First-principles data

compound  space group  case  functional  calculated minimum direct energy gap [eV]
tetragonal BaSrSn2N4  I-4  uniaxial strain ∥ [110]: -1%  DSH+SOC  2.707